When Fe3Mn (#187) is calculated with MEAM (force field), the energy relative to the C2/m structure is -14.69 meV/atom.